Computed values

| Formula | Space group | Case | Method | Volume [Å³/atom] |
|---|---|---|---|---|
| AuKC | Cmcm, No. 63 | - | r2SCAN | 24.7 |
| La2NiBi | Pnma | - | r²SCAN+rVV10 | 28.7 |
| CsK2Cu3P2 | R-3m | - | r2SCAN | 24.6 |
| Re2VNbBa2O14 | R3, No. 146 | - | r2SCAN | 15.1 |
| MoCr2O6 | P4_2/mnm, No. 136 | - | r²SCAN+U | 10.3 |
| Sc4Ir7As6 | Im-3m | - | r2SCAN | 16.1 |
| ScTe2 | P-3m1, No. 164 | - | r²SCAN+D4 | 30.5 |
| Ni6BP2 | P-62m, No. 189 | - | r2SCAN | 10.0 |
| Co8Hf6Sc3 | P4/m, No. 83 | - | r2SCAN | 16.2 |
| MgZnAl2GeTe3 | Pmm2 | - | HSE06 | 29.0 |
| SnFeNb | Pnma, No. 62 | - | r2SCAN | 17.1 |
| LaNi2Rh3 | P6/mmm | - | r2SCAN | 16.0 |
| Mo2Cs3N5 | I4_1, No. 80 | - | r2SCAN | 23.0 |
| Ti6TeS14 | R-3, No. 148 | - | HSE06+D3 | 20.6 |
| Bi15TlO8F32 | P1, No. 1 | - | r²SCAN+rVV10 | 13.6 |
| La4O | P6_3mc, No. 186 | non-spin-polarized | r2SCAN | 29.3 |